With r²SCAN, we obtain for Se substituting for P (4-fold site) in Sr3Ag2Zn2P4 (P-3m1) (1 in 16) a lattice constant a of 4.318 Å, a lattice constant c of 15.29 Å, a mean distance from the doped site to its 4 nearest neighbours of 2.843 Å and a change in volume per atom of 0.757 %. With r²SCAN, we obtain for the Ge_{Ga} defect in Zr₆FeGa₂ (P-62m, #189) (1 out of 6) a lattice constant a of 7.817 Å, a lattice constant c of 3.358 Å, a mean distance from the doped site to its 11 nearest neighbours of 3.019 Å and a change in volume per atom of -0.173 %. With GGA-PBEsol, we obtain for Pt substituting for Ni in NiFe (P63/mmc) (1 in 18) a lattice constant a of 2.492 Å, a lattice constant c of 8.138 Å, a mean distance from the doped site to its 12 nearest neighbours of 2.535 Å and a change in volume per atom of 1.680 %. With r²SCAN, we obtain for the Zn_{Mn} defect in Ac₂MnNiO₆ (C2/m, #12) (1 out of 4) a lattice constant a of 9.599 Å, a lattice constant b of 5.541 Å, a lattice constant c of 5.555 Å, a mean distance from the doped site to its 6 nearest neighbours of 2.028 Å and a change in volume per atom of -0.032 %.